Simulation summary

LaNi$_{2}$Al$_{5}$ intermetallic (space group Immm), (010)-oriented surface, film 7.0 angstroms in thickness by hybrid DFT (HSE06) (remark: doubtful: it includes the strain energy of another functional's geometry) => specific surface energy 1.72 J/m²
manganese aluminum silicide MnAl$_{6}$Si$_{2}$ (space group P$\bar{6}$2m), (10$\bar{1}$0)-oriented surface, film 5.9 angstroms in thickness by DFT (LDA) (remark: doubtful: it includes the strain energy of another functional's geometry) => specific surface energy 1.14 J/m²
In$_{4}$SbSe$_{3}$ (space group I4/mmm), (100)-oriented surface, film 5.9 angstroms in thickness by DFT-PBEsol => specific surface energy 0.23 J/m²
Sc$_{3}$SeS$_{2}$ (space group Immm), (001)-oriented surface, film 11.1 angstroms in thickness by DFT (r2SCAN) => specific surface energy 1.25 J/m²
lead cadmium tin sulfide Pb$_{3}$CdSnS$_{5}$ (space group R3m), (11$\bar{2}$0)-oriented surface, film 6.1 angstroms in thickness by MACE-MPA-0 (machine-learned potential) => specific surface energy 0.33 J/m²
sodium cadmium arsenide Na$_{4}$CdAs$_{2}$ (space group R$\bar{3}$m), (11$\bar{2}$0)-oriented surface, film 10.2 angstroms in thickness by DFT-PBEsol => specific surface energy 0.36 J/m²
CoIn2 (space group Fddd), (100) surface, 3.9 Å film by DFT-PBEsol => specific surface energy 1.11 J/m²
TiTaNbMo6 (space group Fmm2), (100) surface, 9.1 Å film by hybrid DFT (HSE06) (remark: doubtful: it includes the strain energy of another functional's geometry) => specific surface energy 2.85 J/m²
MoRu$_{2}$ intermetallic (space group C2/m), (110)-oriented surface, film 7.8 angstroms in thickness by PET-OMat-S (machine-learned potential) => specific surface energy 2.84 J/m²
Pd$_{2}$Al intermetallic (space group I4/mmm), (110)-oriented surface, film 14.5 angstroms in thickness by r2SCAN-L (remark: doubtful: it includes the strain energy of another functional's geometry) => specific surface energy 1.37 J/m²
Pd2AuSn4 (space group C2/m), (110) surface, 3.7 Å film by PET-OMat-S (machine-learned potential) => specific surface energy 0.58 J/m²
Pb3CdSeTe3 (space group Cm), (010) surface, 8.8 Å film by DFT (r2SCAN) => specific surface energy 0.28 J/m²
strontium lead telluride SrPb$_{2}$Te$_{3}$ (space group P$\bar{3}$m1), (11$\bar{2}$0)-oriented surface, film 6.9 angstroms in thickness by hybrid DFT (HSE06) => specific surface energy 0.51 J/m²
Sc$_{3}$Ru$_{2}$Al intermetallic (space group P4/mmm), (110)-oriented surface, film 9.1 angstroms in thickness by DFT-PBEsol => specific surface energy 1.90 J/m²
InSn$_{3}$Bi intermetallic (space group P2$_{1}$/m), (100)-oriented surface, film 7.7 angstroms in thickness by DFT (LDA) (remark: doubtful: it includes the strain energy of another functional's geometry) => specific surface energy 0.44 J/m²
TaNbAsP (space group Cm), (010) surface, 5.1 Å film by PET-OMAD-S (machine-learned potential) => specific surface energy 2.64 J/m²
AgSn intermetallic (space group I4/m), (110)-oriented surface, film 15.0 angstroms in thickness by HSE12s (remark: doubtful: it includes the strain energy of another functional's geometry) => specific surface energy 0.42 J/m²
Sc$_{2}$NiAg intermetallic (space group P4/mmm), (110)-oriented surface, film 6.7 angstroms in thickness by DFT (r2SCAN) => specific surface energy 1.26 J/m²
yttrium tin selenide Y$_{5}$SnSe$_{4}$ (space group I4/m), (100)-oriented surface, film 18.3 angstroms in thickness by DFT (LDA) (remark: doubtful: it includes the strain energy of another functional's geometry) => specific surface energy 0.94 J/m²
CoNi$_{4}$Cu$_{3}$ intermetallic (space group P3m1), (11$\bar{2}$0)-oriented surface, film 6.2 angstroms in thickness by EAM (force field) => specific surface energy 1.91 J/m²
palladium bismuth selenide PdBiSe (space group P2$_{1}$3), (001)-oriented surface, film 6.4 angstroms in thickness by DFT (r2SCAN) => specific surface energy 0.47 J/m²
PtAu3In2 (space group C2/m), (100) surface, 6.3 Å film by hybrid DFT (HSE06) (remark: doubtful: it includes the strain energy of another functional's geometry) => specific surface energy 0.90 J/m²
D022 VPd3 (space group I4/mmm), (100) surface, 5.7 Å film by PET-OMat-S (machine-learned potential) (remark: not the ground state) => specific surface energy 1.85 J/m²
Ti$_{3}$Bi intermetallic (space group I4/mcm), (101)-oriented surface, film 11.8 angstroms in thickness by BEEF-vdW (remark: doubtful: it includes the strain energy of another functional's geometry) => specific surface energy 1.29 J/m²